{"formula": "Al(CH3)2Cl adsorbed on Al-terminated Al3Ti(110) precovered with 10.0 Cl per nm²", "case": "1.4 nm² cell", "xc": "rev-vdW-DF2", "remark": "the surface itself rearranges; the layer rearranges into a lower form than its reference; an adsorbed state may be short-lived; may include a further rebuilding of the surface", "shortest Al_ads–Al_surf distance [angstrom]": 2.71, "shortest interfacial Al–Ti bond, adsorbate Al to surface Ti [angstrom]": 2.97, "shortest interfacial C–Al bond, adsorbate C to surface Al [angstrom]": 2.18, "shortest interfacial Cl–Al bond, adsorbate Cl to surface Al [angstrom]": 2.43, "longest Al–C bond in the adsorbed species [angstrom]": 2.27, "adsorbate Al–Cl bond length [angstrom]": 2.41}